r2SCAN predicts that CuAuInSb (P3m1) has an energy of formation of -0.1 eV per atom.
r2SCAN predicts that tetragonal Ta4CoSi (No. 127) has an energy of formation of -0.4 eV per atom.
r²SCAN+rVV10 gives tetragonal LiAlSnS4 (No. 82) an energy of formation of -1.0 eV per atom.
r2SCAN gives ZnGa2SiAs4 (I-4) an energy of formation of -0.4 eV per atom.
r²SCAN+rVV10 gives orthorhombic Ba3PdO4 (No. 63) an energy of formation of -2.3 eV per atom.
r²SCAN+rVV10 gives monoclinic Si3B4O12 (No. 5) an energy of formation of -2.8 eV per atom.
r2SCAN predicts that hexagonal Ti2NbB6 (No. 191) has an energy of formation of -1.0 eV per atom.
HSEsol predicts that hexagonal Ga3AsP3H3 (No. 186) (ISPIN = 1) has an energy of formation of -0.3 eV per atom.